Relaxed structures from a DFT study of the reaction O-H* + Ti(NMe2)4 → O-Ti(NMe2)3* + HNMe2 (first ligand exchange) on hydroxylated bixbyite In2O3(111), with 3.4 bridging OH per nm²

They can include metastable forms and reference structures, such as a clean host or a free molecule. Learned potentials proposed many of the starting structures, and made any amorphous part.

A slab (C8H36In48N4O78Ti), relaxed in r2SCAN+rVV10 with the first 49 atoms held:
175
Lattice="14.3236 0 0 -7.1618 12.4046 0 0 0 30" pbc="T T F"
H 4.276 0.312 6.001
H 11.913 3.546 6
H 5.291 8.563 6
H 0.086 6.326 6.257
H -1.729 9.163 6.256
H 1.632 9.319 6.257
O 4.125 0.157 6.938
O 12.12 3.493 6.937
O 5.232 8.755 6.94
O -0.043 6.332 7.211
O 1.694 9.202 7.21
O -1.659 9.272 7.21
O 3.449 5.996 7.622
O -3.697 6.417 7.621
O 0.241 12.394 7.621
O 8.838 3.029 7.812
O 5.363 3.233 7.812
O 7.277 6.14 7.812
O 10.528 0.131 7.859
O 2.008 3.218 7.858
O 8.942 9.053 7.859
In -1.904 5.331 8.169
In 3.492 8.091 8.17
In -1.595 11.385 8.169
In 3.666 1.933 8.328
In 7.031 1.986 8.265
In 10.812 2.209 8.328
In 9.084 5.096 8.264
In 5.364 5.319 8.264
In 7 8.26 8.328
In -0.003 8.269 8.389
In 1.7 5.216 8.525
In -3.497 8.32 8.525
In 1.79 11.269 8.525
In 0.347 2.245 8.673
In -5.394 10.978 8.673
In 5.04 11.583 8.672
O 1.87 0.644 8.817
O 12.826 1.298 8.816
O 6.782 10.46 8.818
O -0.257 4.351 9.133
O 3.517 10.007 9.134
O -3.268 10.448 9.133
O 5.279 0.783 9.196
O 11.002 4.181 9.196
O 5.197 7.437 9.195
O -1.653 7.294 9.305
O 1.667 7.327 9.305
O -0.021 10.185 9.306
O 7.333 2.218 10.339
O 5.458 4.946 10.32
O 8.72 5.18 10.333
O 3.473 2.35 10.51
O 7.463 8.199 10.515
O 10.537 1.827 10.559
O 1.939 4.902 10.689
O -3.905 8.266 10.684
O 1.956 11.65 10.718
O 0.295 2.027 10.841
O -5.562 11.142 10.835
O 5.257 11.642 10.843
In 2.06 0.874 11.143
In 12.544 1.344 11.144
In 6.888 10.176 11.143
In 5.417 1.284 11.201
In 10.5 4.022 11.205
In 5.578 7.054 11.198
In 0.01 4.148 11.305
In -3.586 10.328 11.293
In 3.563 10.305 11.326
In 7.161 4.108 11.359
In 3.811 4.228 11.44
In -2.059 7.386 11.447
In 1.792 6.964 11.473
In 8.909 6.966 11.454
In 0.278 10.502 11.496
In 8.75 1.173 11.561
O -1.599 9.54 11.748
O -0.28 6.26 11.772
O -1.921 3.387 11.938
O 1.877 9.04 11.862
O 5.212 9.021 11.918
O -3.269 12.384 11.928
O 10.84 5.906 12.121
O 3.767 6.43 12.118
O 6.867 0.081 12.18
O 5.567 3.058 12.343
O 8.893 3.273 12.392
O 7.003 6.006 12.374
O 12.687 0.946 13.284
O 1.651 0.995 13.286
O 7.214 10.464 13.274
O 3.311 4.097 13.448
O -3.906 10.177 13.439
O 0.276 3.958 13.486
O 9.025 7.457 13.459
O 3.66 10.661 13.463
O 9.07 0.78 13.655
O -1.884 7.619 13.747
O 1.493 6.994 13.848
O 0.338 10.283 13.832
In -0.34 6.041 13.939
In -1.797 9.687 13.906
In -1.667 3.072 14.095
In 2.07 9.144 14.149
In 5.396 9.394 14.068
In -3.717 12.348 14.077
In -7.129 12.387 14.176
In 3.5 6.085 14.305
In 10.66 6.338 14.311
In 7.189 0.055 14.42
In 10.937 0.187 14.373
In 5.186 3.223 14.41
In 7.286 6.282 14.445
In 8.763 9.28 14.438
In 1.895 2.943 14.463
In 8.957 2.963 14.469
O 6.993 2.232 14.826
O -1.989 5.069 14.782
O 3.83 8.155 14.759
O -1.896 11.582 14.763
O 8.968 5.049 14.911
O 5.452 5.276 14.893
O 3.671 1.847 15.028
O 10.918 2.275 14.997
O 6.938 8.296 15.04
O 0.037 1.938 15.385
O -5.464 11.407 15.377
O 5.605 11.425 15.374
H -0.397 8.055 15.639
O 2.208 4.752 15.728
O -4.067 8.14 15.686
O 2.822 11.432 15.979
H 3.577 10.859 16.167
H -0.102 1.952 16.338
H 5.735 11.375 16.327
H -5.381 11.541 16.327
H -0.772 9.62 16.378
H 1.739 6.945 16.548
C -0.182 8.702 16.5
H 2.516 4.632 16.632
H -4.262 7.96 16.61
N 1.242 9 16.602
H 9.36 1.213 16.674
N 0.461 12.371 16.743
H 5.755 0.962 16.878
H 7.842 2.045 17.086
C 8.415 1.121 17.209
C 1.933 7.833 17.162
H 3.008 8.003 17.18
H -1.484 11.64 17.189
C 6.285 0.125 17.346
H -0.555 8.174 17.385
Ti 1.596 10.766 17.48
H 11.322 0.08 17.719
H 1.574 7.616 18.179
H 8.647 1.028 18.284
H 6.37 0.321 18.42
N 3.3 10.707 18.443
H 5.328 11.306 18.387
C 4.313 11.734 18.495
H -1.16 9.677 18.574
N 0.605 10.684 19.17
H 4.445 9.152 19.283
C 3.531 9.728 19.486
C -0.703 10.128 19.45
H 4.316 12.252 19.469
H 2.699 9.029 19.557
H -1.397 10.899 19.819
H -0.64 9.356 20.233
H 2.019 11.87 20.19
C 1.038 11.423 20.341
H 3.658 10.204 20.471
H 0.329 12.232 20.581
H 1.086 10.774 21.229

A slab (C8H36In48N4O78Ti), relaxed in r2SCAN+rVV10 with the first 49 atoms held:
175
Lattice="14.3236 0 0 -7.1618 12.4046 0 0 0 30" pbc="T T F"
H 4.276 0.312 6.001
H 11.913 3.546 6
H 5.291 8.563 6
H 0.086 6.326 6.257
H -1.729 9.163 6.256
H 1.632 9.319 6.257
O 4.125 0.157 6.938
O 12.12 3.493 6.937
O 5.232 8.755 6.94
O -0.043 6.332 7.211
O 1.694 9.202 7.21
O -1.659 9.272 7.21
O 3.449 5.996 7.622
O -3.697 6.417 7.621
O 0.241 12.394 7.621
O 8.838 3.029 7.812
O 5.363 3.233 7.812
O 7.277 6.14 7.812
O 10.528 0.131 7.859
O 2.008 3.218 7.858
O 8.942 9.053 7.859
In -1.904 5.331 8.169
In 3.492 8.091 8.17
In -1.595 11.385 8.169
In 3.666 1.933 8.328
In 7.031 1.986 8.265
In 10.812 2.209 8.328
In 9.084 5.096 8.264
In 5.364 5.319 8.264
In 7 8.26 8.328
In -0.003 8.269 8.389
In 1.7 5.216 8.525
In -3.497 8.32 8.525
In 1.79 11.269 8.525
In 0.347 2.245 8.673
In -5.394 10.978 8.673
In 5.04 11.583 8.672
O 1.87 0.644 8.817
O 12.826 1.298 8.816
O 6.782 10.46 8.818
O -0.257 4.351 9.133
O 3.517 10.007 9.134
O -3.268 10.448 9.133
O 5.279 0.783 9.196
O 11.002 4.181 9.196
O 5.197 7.437 9.195
O -1.653 7.294 9.305
O 1.667 7.327 9.305
O -0.021 10.185 9.306
O 7.342 2.209 10.34
O 5.478 4.94 10.311
O 8.727 5.182 10.336
O 3.469 2.346 10.503
O 7.468 8.2 10.517
O 10.54 1.826 10.557
O 1.932 4.897 10.685
O -3.902 8.27 10.688
O 1.958 11.648 10.723
O 0.29 2.024 10.843
O -5.562 11.141 10.838
O 5.253 11.642 10.846
In 2.056 0.875 11.143
In 6.888 10.181 11.139
In 5.419 1.281 11.197
In 12.541 1.34 11.154
In 10.506 4.027 11.205
In 5.59 7.053 11.192
In 0.005 4.147 11.305
In -3.584 10.33 11.296
In 3.56 10.308 11.34
In 7.17 4.102 11.358
In 3.814 4.226 11.414
In -2.058 7.39 11.449
In 1.79 6.96 11.471
In 8.914 6.968 11.459
In 0.28 10.497 11.5
In 8.763 1.17 11.566
O -0.296 6.255 11.766
O -1.597 9.541 11.762
O -1.923 3.382 11.944
O 1.87 9.046 11.871
O 5.214 9.027 11.901
O -3.27 12.386 11.928
O 10.845 5.912 12.128
O 3.779 6.41 12.074
O 6.871 0.075 12.178
O 5.562 3.059 12.321
O 8.906 3.268 12.391
O 7.011 6.004 12.375
O 12.67 0.939 13.297
O 1.641 0.992 13.287
O 7.205 10.471 13.284
O 3.31 4.081 13.423
O -3.905 10.181 13.447
O 0.27 3.955 13.487
O 9.031 7.46 13.464
O 3.658 10.651 13.501
O 9.08 0.766 13.668
O 1.516 6.955 13.773
O -1.868 7.627 13.78
In -0.338 6.045 13.938
In -1.792 9.697 13.922
O 0.33 10.28 13.887
In 5.412 9.384 14.047
In -1.671 3.066 14.099
In -3.729 12.355 14.077
In 2.068 9.099 14.168
In -7.143 12.394 14.185
In 3.518 6.062 14.257
In -3.655 6.344 14.32
In 7.17 0.082 14.399
In 10.925 0.16 14.432
In 5.177 3.222 14.386
In 7.291 6.28 14.446
In 8.768 9.282 14.448
In 1.89 2.95 14.459
In 8.975 2.965 14.466
O 3.882 8.106 14.653
O 6.996 2.257 14.754
O -1.987 5.066 14.781
O -1.906 11.604 14.765
O 8.977 5.05 14.912
O 5.461 5.264 14.883
O 3.661 1.855 15.028
O 10.921 2.261 15.02
O 6.949 8.297 15.05
O 0.04 1.945 15.391
O -5.476 11.411 15.384
O 5.574 11.461 15.416
O 2.214 4.779 15.711
O -4.068 8.144 15.697
H -0.408 8.093 15.941
O 2.745 11.362 16.096
H 3.47 10.732 16.202
H -0.096 1.969 16.343
H 0.847 6.865 16.252
H -5.389 11.548 16.333
H 5.707 11.428 16.369
N 1.507 8.856 16.469
H 2.535 4.66 16.61
C 0.452 7.841 16.565
H -4.263 7.964 16.622
N 7.571 0.145 16.735
H 9.446 1.183 16.661
H -1.467 9.743 16.659
H 2.958 7.339 16.797
H 5.944 1.478 16.893
H 8.005 2.203 16.892
H -1.661 12.188 17.007
C 8.471 1.243 17.138
C 2.64 8.291 17.231
H 3.515 8.942 17.225
C 6.254 0.507 17.294
Ti 1.249 10.757 17.386
H 0.095 7.729 17.597
C -1.57 9.782 17.744
H -2.417 10.45 17.95
H 10.733 0.143 18.127
H -1.851 8.778 18.093
H 8.625 1.238 18.227
H 2.348 8.099 18.271
H 6.306 0.589 18.386
N -0.359 10.267 18.374
N 2.419 10.96 18.893
H 4.504 11.252 18.909
C 3.569 11.838 18.95
C -0.646 10.606 19.755
H -1.521 11.268 19.818
H 3.589 12.401 19.894
H 1.626 9.325 19.959
H 3.394 9.433 19.975
C 2.463 10.019 19.995
H 0.193 11.118 20.22
H -0.883 9.71 20.348
H 2.429 10.544 20.961

A slab (C8H36In48N4O78Ti), relaxed in r2SCAN+rVV10 with the first 49 atoms held:
175
Lattice="14.3236 0 0 -7.1618 12.4046 0 0 0 30" pbc="T T F"
H 4.276 0.312 6.001
H 11.913 3.546 6
H 5.291 8.563 6
H 0.086 6.326 6.257
H -1.729 9.163 6.256
H 1.632 9.319 6.257
O 4.125 0.157 6.938
O 12.12 3.493 6.937
O 5.232 8.755 6.94
O -0.043 6.332 7.211
O 1.694 9.202 7.21
O -1.659 9.272 7.21
O 3.449 5.996 7.622
O -3.697 6.417 7.621
O 0.241 12.394 7.621
O 8.838 3.029 7.812
O 5.363 3.233 7.812
O 7.277 6.14 7.812
O 10.528 0.131 7.859
O 2.008 3.218 7.858
O 8.942 9.053 7.859
In -1.904 5.331 8.169
In 3.492 8.091 8.17
In -1.595 11.385 8.169
In 3.666 1.933 8.328
In 7.031 1.986 8.265
In 10.812 2.209 8.328
In 9.084 5.096 8.264
In 5.364 5.319 8.264
In 7 8.26 8.328
In -0.003 8.269 8.389
In 1.7 5.216 8.525
In -3.497 8.32 8.525
In 1.79 11.269 8.525
In 0.347 2.245 8.673
In -5.394 10.978 8.673
In 5.04 11.583 8.672
O 1.87 0.644 8.817
O 12.826 1.298 8.816
O 6.782 10.46 8.818
O -0.257 4.351 9.133
O 3.517 10.007 9.134
O -3.268 10.448 9.133
O 5.279 0.783 9.196
O 11.002 4.181 9.196
O 5.197 7.437 9.195
O -1.653 7.294 9.305
O 1.667 7.327 9.305
O -0.021 10.185 9.306
O 7.327 2.222 10.342
O 5.448 4.94 10.329
O 8.721 5.187 10.34
O 10.542 1.834 10.55
O 3.473 2.349 10.529
O 7.45 8.204 10.522
O 1.944 4.89 10.684
O -3.903 8.274 10.694
O 1.954 11.652 10.705
O 0.304 2.034 10.837
O -5.55 11.139 10.832
O 5.265 11.648 10.842
In 12.551 1.355 11.145
In 2.045 0.867 11.178
In 5.387 1.307 11.188
In 10.494 4.034 11.208
In 5.564 7.086 11.217
In 6.895 10.179 11.174
In 0.006 4.153 11.3
In -3.581 10.333 11.314
In 3.58 10.333 11.316
In 7.157 4.116 11.366
In 0.267 10.478 11.433
In 8.776 1.179 11.542
In 3.814 4.229 11.463
In 1.78 6.931 11.451
In 8.9 6.977 11.466
In -2.064 7.387 11.46
O -0.291 6.265 11.773
O 1.855 9.03 11.77
O -1.591 9.536 11.786
O -1.923 3.416 11.906
O 5.198 9.051 11.974
O -3.269 12.389 11.957
O 6.853 0.048 12.084
O 10.833 5.917 12.137
O 3.757 6.434 12.126
O 5.601 3.033 12.393
O 8.882 3.261 12.395
O 6.988 6.014 12.377
O 1.614 0.963 13.319
O 12.695 0.999 13.255
O 7.275 10.448 13.269
O 0.279 3.973 13.468
O 3.316 4.085 13.464
O 9.017 7.458 13.471
O -3.874 10.171 13.475
O 3.531 10.676 13.453
O 9.066 0.74 13.657
O 1.487 7 13.809
O -1.869 7.619 13.797
In 2.108 9.099 13.935
O 0.359 10.256 13.915
In -0.343 6.045 13.957
In -1.784 9.677 13.964
In -1.667 3.079 14.061
In -3.749 12.333 14.113
In 7.12 0.069 14.196
In 5.379 9.513 14.169
In 7.127 12.355 14.249
In 3.497 6.08 14.325
In 10.649 6.33 14.333
In 11.002 0.165 14.455
In 1.876 2.932 14.461
In 8.949 2.946 14.474
In 5.19 3.192 14.458
In 7.269 6.298 14.451
In 8.75 9.281 14.454
O -1.993 5.065 14.789
O 3.792 8.166 14.766
O -1.862 11.614 14.782
O 7.01 2.121 14.917
O 10.902 2.316 14.935
O 8.939 5.037 14.91
O 5.454 5.248 14.907
O 3.657 1.839 15.036
O 6.913 8.297 15.061
O 5.518 11.422 15.278
O 0.036 1.976 15.39
O -5.448 11.389 15.405
O 2.171 4.798 15.692
O -4.094 8.111 15.7
H 9.168 0.31 16.213
H -0.105 2.004 16.342
O 2.752 12.108 16.303
H -5.394 11.498 16.361
H 2.351 4.763 16.636
H -4.28 7.938 16.627
H 0.689 11.042 16.783
H 4.903 11.134 16.838
H 12.055 2.665 16.994
H 3.02 9.662 17.088
H 4.571 8.833 17.245
H -0.541 12.28 17.153
H 9.888 3.572 17.445
C 0.177 11.568 17.591
H 12.528 1.1 17.671
C 3.913 9.576 17.708
N 4.573 10.89 17.803
C 12.022 2.049 17.904
H -0.424 10.824 18.137
H 6.488 10.081 18.189
N 10.653 1.808 18.293
Ti 3.039 12.384 18.347
C 9.869 3.013 18.394
N 1.12 12.224 18.473
H 8.833 2.773 18.635
C 5.778 10.788 18.634
H 12.596 2.547 18.701
H 3.633 9.233 18.705
H 6.259 11.764 18.72
H 10.26 3.684 19.174
H 6.826 1.1 19.302
C 7.585 0.372 19.621
H 5.512 10.45 19.635
H 2.162 10.312 20.242
H -0.1 11.992 20.19
N 3.388 12.013 20.23
H 8.283 0.872 20.291
H 11.759 1.268 20.633
C 2.872 10.835 20.887
C 11.399 0.362 21.12
H 3.665 10.123 21.171
H 5.112 12.184 21.455
H 2.345 11.101 21.817
H 10.856 0.659 22.032

A slab (C8H36In48N4O78Ti), relaxed in r2SCAN+rVV10 with the first 49 atoms held:
175
Lattice="14.3236 0 0 -7.1618 12.4046 0 0 0 30" pbc="T T F"
H 4.276 0.312 6.001
H 11.913 3.546 6
H 5.291 8.563 6
H 0.086 6.326 6.257
H -1.729 9.163 6.256
H 1.632 9.319 6.257
O 4.125 0.157 6.938
O 12.12 3.493 6.937
O 5.232 8.755 6.94
O -0.043 6.332 7.211
O 1.694 9.202 7.21
O -1.659 9.272 7.21
O 3.449 5.996 7.622
O -3.696 6.416 7.621
O 0.241 12.394 7.621
O 8.838 3.029 7.812
O 5.363 3.233 7.812
O 7.277 6.14 7.812
O 10.528 0.13 7.859
O 2.008 3.218 7.858
O 8.942 9.052 7.859
In -1.904 5.331 8.169
In 3.492 8.091 8.17
In -1.595 11.385 8.169
In 3.666 1.933 8.328
In 7.031 1.986 8.265
In 10.812 2.209 8.328
In 9.084 5.096 8.264
In 5.364 5.319 8.264
In 7 8.26 8.328
In -0.003 8.269 8.389
In 1.7 5.216 8.525
In -3.497 8.32 8.525
In 1.79 11.269 8.525
In 0.347 2.245 8.673
In -5.394 10.978 8.673
In 5.04 11.583 8.672
O 1.87 0.644 8.817
O 12.826 1.298 8.816
O 6.782 10.46 8.818
O -0.257 4.351 9.133
O 3.517 10.007 9.134
O -3.268 10.448 9.133
O 5.279 0.783 9.196
O 11.002 4.181 9.196
O 5.198 7.437 9.195
O -1.653 7.294 9.305
O 1.667 7.327 9.305
O -0.021 10.185 9.306
O 7.314 2.243 10.329
O 5.446 4.946 10.329
O 8.72 5.214 10.329
O 10.55 1.846 10.525
O 3.482 2.342 10.524
O 7.446 8.214 10.525
O 1.941 4.884 10.69
O -3.906 8.278 10.691
O 1.957 11.644 10.691
O 0.293 2.025 10.846
O -5.558 11.136 10.846
O 5.257 11.647 10.845
In 2.06 0.87 11.164
In 5.416 1.278 11.208
In 12.536 1.35 11.162
In 10.503 4.052 11.207
In 5.56 7.072 11.207
In 6.882 10.183 11.163
In 0.001 4.141 11.313
In -3.58 10.331 11.314
In 3.571 10.336 11.313
In 7.161 4.134 11.361
In 8.762 1.198 11.465
In 3.817 4.215 11.462
In 1.785 6.926 11.455
In 8.901 6.99 11.466
In -2.06 7.393 11.455
In 0.266 10.488 11.456
O -0.293 6.256 11.779
O 1.884 9.023 11.779
O -1.601 9.527 11.78
O -1.931 3.396 11.946
O 5.183 9.035 11.946
O -3.26 12.377 11.949
O 6.876 0.046 12.139
O 10.842 5.933 12.139
O 3.761 6.424 12.137
O 5.602 3.04 12.374
O 8.887 3.331 12.375
O 6.992 6.031 12.375
O 1.66 0.975 13.297
O 12.645 0.954 13.291
O 7.173 10.473 13.293
O 9.136 0.844 13.467
O 0.27 3.957 13.493
O 3.324 4.069 13.463
O 9.021 7.491 13.468
O -3.875 10.191 13.492
O 3.594 10.66 13.49
O 1.489 6.973 13.823
O -1.869 7.623 13.82
O 0.37 10.206 13.821
In -0.356 6.033 13.957
In 2.109 9.082 13.958
In -1.766 9.691 13.958
In -1.681 3.045 14.108
In 5.359 9.429 14.11
In -3.69 12.331 14.114
In 7.158 12.4 14.197
In 7.331 0.004 14.331
In 3.498 6.049 14.328
In 10.649 6.348 14.332
In 8.965 2.951 14.445
In 5.236 3.162 14.442
In 7.281 6.287 14.445
In 10.847 0.174 14.463
In 1.889 2.921 14.458
In 8.743 9.308 14.466
O -2.007 5.048 14.792
O 3.788 8.143 14.789
O -1.79 11.614 14.791
O 7.055 2.12 14.899
O 8.956 5.049 14.9
O 5.468 5.231 14.9
O 3.683 1.835 15.037
O 10.891 2.272 15.043
O 6.904 8.295 15.039
O 0.052 1.928 15.378
O -5.528 11.386 15.385
O 5.457 11.493 15.371
O 2.204 4.762 15.735
O -4.129 8.119 15.724
O 1.929 11.92 15.726
H -0.062 1.825 16.346
H 5.603 11.472 16.346
H -5.579 11.524 16.359
H 2.542 4.661 16.63
H -4.319 7.928 16.647
H 1.854 12.202 16.642
H -1.749 3.229 17.197
H 5.386 9.301 17.208
H 3.588 0.004 17.25
H 2.466 1.348 17.295
H 7.105 9.625 17.348
H 11.863 1.644 17.436
H 0.678 3.543 17.791
C 2.828 0.496 17.871
C 12.495 2.397 17.908
C 6.151 9.731 17.866
H 3.769 11.062 17.921
H -4.272 10.214 18.086
N -0.518 1.855 18.242
N 5.869 11.128 18.166
N -5.416 11.984 18.205
C 0.41 2.903 18.644
C 4.519 11.295 18.691
Ti 14.277 0.073 18.76
H 3.338 0.864 18.774
H 11.988 2.781 18.804
H 6.17 9.116 18.779
C -4.886 10.769 18.809
H 1.334 2.479 19.049
H 4.353 12.324 19.021
H -5.691 10.104 19.132
H -0.031 3.549 19.415
H 4.338 10.632 19.548
H -4.258 10.993 19.682
H 6.893 10.298 20.646
N 7.008 12.4 20.673
H -0.133 2.054 21.089
C 6.923 11.127 21.356
C -0.18 1.097 21.607
H 7.781 10.966 22.025
H 6.013 11.066 21.971
H 13.222 1.086 22.208
H 0.664 1.051 22.311

A slab (C6H29In48N3O78Ti), relaxed in r2SCAN+rVV10 with the first 49 atoms held:
165
Lattice="14.3236 0 0 -7.1618 12.4046 0 0 0 30" pbc="T T F"
H 4.276 0.312 6.001
H 11.913 3.546 6
H 5.291 8.563 6
H 0.086 6.326 6.257
H -1.729 9.163 6.256
H 1.632 9.319 6.257
O 4.125 0.157 6.938
O 12.12 3.493 6.937
O 5.232 8.755 6.94
O -0.043 6.332 7.211
O 1.694 9.202 7.21
O -1.659 9.272 7.21
O 3.449 5.996 7.622
O -3.697 6.417 7.621
O 0.241 12.394 7.621
O 8.838 3.029 7.812
O 5.363 3.233 7.812
O 7.277 6.14 7.812
O 10.528 0.131 7.859
O 2.008 3.218 7.858
O 8.942 9.053 7.859
In -1.904 5.331 8.169
In 3.492 8.091 8.17
In -1.595 11.385 8.169
In 3.666 1.933 8.328
In 7.031 1.986 8.265
In 10.812 2.209 8.328
In 9.084 5.096 8.264
In 5.364 5.319 8.264
In 7 8.26 8.328
In -0.003 8.269 8.389
In 1.7 5.216 8.525
In -3.497 8.32 8.525
In 1.79 11.269 8.525
In 0.347 2.245 8.673
In -5.394 10.978 8.673
In 5.04 11.583 8.672
O 1.87 0.644 8.817
O 12.826 1.298 8.816
O 6.782 10.46 8.818
O -0.257 4.351 9.133
O 3.517 10.007 9.134
O -3.268 10.448 9.133
O 5.279 0.783 9.196
O 11.002 4.181 9.196
O 5.197 7.437 9.195
O -1.653 7.294 9.305
O 1.667 7.327 9.305
O -0.021 10.185 9.306
O 8.712 5.209 10.329
O 7.268 2.263 10.351
O 5.415 4.93 10.351
O 10.545 1.846 10.519
O 7.458 8.217 10.506
O 3.484 2.358 10.558
O 1.949 4.868 10.725
O -3.901 8.276 10.676
O 1.953 11.64 10.684
O 0.285 2.03 10.839
O -5.555 11.138 10.838
O 5.249 11.643 10.832
In 2.054 0.867 11.148
In 6.876 10.18 11.142
In 5.392 1.303 11.233
In 12.531 1.338 11.176
In 10.493 4.058 11.203
In 5.593 7.065 11.182
In -0.015 4.142 11.309
In -3.569 10.33 11.3
In 3.571 10.329 11.307
In 8.75 1.203 11.447
In 7.131 4.141 11.396
In 1.778 6.924 11.435
In 0.269 10.49 11.448
In 8.913 6.997 11.465
In -2.057 7.401 11.451
In 3.805 4.199 11.581
O -0.275 6.273 11.777
O 1.887 9.002 11.79
O -1.583 9.522 11.754
O 5.17 9.008 11.929
O -1.941 3.389 11.951
O -3.278 12.38 11.965
O 6.866 0.054 12.115
O 10.845 5.941 12.135
O 3.767 6.412 12.093
O 8.876 3.333 12.362
O 7.028 6.059 12.355
O 5.518 3.073 12.482
O 7.14 10.477 13.235
O 12.66 0.919 13.296
O 1.647 1.043 13.26
O 9.153 0.831 13.431
O -3.82 10.12 13.438
O 0.261 3.996 13.484
O 9.035 7.545 13.469
O 3.602 10.669 13.458
O 3.29 4.147 13.728
O -1.84 7.627 13.8
O 0.372 10.214 13.788
In -0.355 6.056 13.946
O 1.538 6.949 13.918
In -1.749 9.691 13.942
In 2.111 9.122 13.968
In -1.707 3.048 14.117
In 5.39 9.462 14.09
In -3.753 12.236 14.119
In 3.662 6.217 14.206
In -7.131 12.357 14.221
In 7.338 0.012 14.293
In -3.661 6.375 14.333
In 10.854 0.176 14.438
In 1.789 2.85 14.395
In 8.986 2.966 14.427
In 7.356 6.383 14.424
In 8.768 9.385 14.506
In 5.272 3.234 14.637
O 7.102 2.112 14.822
O -2.006 5.062 14.771
O 5.528 5.391 14.774
O 3.806 8.224 14.8
O -1.781 11.614 14.781
O 8.975 5.069 14.88
O 10.881 2.264 15.037
O 6.93 8.362 15.058
O 3.662 1.683 15.188
O -0.121 1.915 15.328
O -5.486 11.428 15.253
O 5.442 11.431 15.382
O -4.077 8.126 15.706
O 1.939 11.873 15.667
H -0.052 2.096 16.272
H 5.534 11.304 16.332
O 1.992 3.424 16.462
H -4.2 7.964 16.645
H 1.889 12.026 16.614
H -5.043 12.334 16.562
N 5.066 3.248 16.918
H -2.802 11.789 16.939
H 5.79 1.265 17.052
Ti 3.206 2.37 17.09
H 7.013 2.491 17.308
H 4.533 5.26 17.252
H 6.258 4.931 17.401
N 2.526 0.298 17.459
C 5.965 2.247 17.504
C 5.259 4.527 17.6
C -3.552 11.737 17.732
H -3.953 10.717 17.752
H 0.668 0.901 18.248
C 1.448 0.166 18.45
H -6.15 11.566 18.407
H 5.824 2.187 18.59
H 1.708 4.338 18.628
H 5.139 4.402 18.684
H -3.084 11.945 18.694
N 3.037 2.754 18.995
H 1.828 0.349 19.453
C 2.216 3.858 19.461
H 4.281 1.267 19.825
H 2.825 4.614 19.982
C 3.692 2.135 20.123
H 1.461 3.51 20.183
H 4.372 2.835 20.634
H 2.963 1.804 20.88
